First-principles data

r2SCAN gives tetragonal Bi<sub>8</sub>PdZnRh<sub>2</sub> (space group #139) a density of 10.87 g/cm³, a mean distance to the nearest neighbour of 2.913 Å, a lattice constant a of 6.776 Å, a lattice constant c of 13.63 Å, a mean distance from Pd to its 8 nearest neighbours of 2.954 Å and a mean distance from Zn to its 8 nearest neighbours of 3.011 Å.